* Mg₂SnGeO₆ in R3, #146, +6.75% shear strain between [1-100] and [0001]: rigid-ion Morse (force field) energy relative to the unstrained cell 8.493 meV/atom, shear stress 3.679 GPa
* YLuAl₂O₆ in P2₁/c, #14: HSE03 calculated smallest direct gap 4.286 eV
* Cs₃La₃Si₂I₄ in Cc, #9, +0.5% biaxial strain in the (001) plane: DFT (PBE) lattice constant a 10.30 Å, lattice constant b 14.59 Å, lattice constant c 15.54 Å, density 4.117 g/cm³, mean distance to the nearest neighbour 3.252 Å, shortest distance from I to its first shell of neighbours 3.266 Å
* Ti₂NbCo₉ in Cmmm, #65, +3.6% uniaxial strain along [100]: DFT (r2SCAN) lattice constant a 5.218 Å, lattice constant b 15.10 Å, lattice constant c 3.498 Å, density 8.663 g/cm³, mean distance to the nearest neighbour 2.500 Å, shortest distance from Nb to its first shell of neighbours 2.535 Å
* PbSb in Fm-3m, #225: DFT (PBE) volume 32.5 Å³/atom
* EuIn₂Si₂ in P4mm, #99: DFT (PBEsol) net moment 1.37 μB/atom
* YVSe₄ in P-6m2, #187, on the lattice of BiVSe4: optB88-vdW spin polarisation near the Fermi level 5.05 %, largest spin moment on one atom 1.177 μB
* GeSi₃O₈ in Pmmm, #47, +2.25% shear strain between [001] and [100]: DFT (PBEsol) mean distance to the nearest neighbour 1.780 Å, shortest distance from O to its first shell of neighbours 1.757 Å, longest distance from O to its first shell of neighbours 1.892 Å